Calculated properties

Compound; Case; Functional; Energy relative to the unstrained cell [meV/atom]; Mean in-plane stress, positive in tension [GPa]
wurtzite CdO; +4.5% biaxial strain in the (10-10) plane, other dimensions held; vdW-DF3-opt2; 38.16; 7.647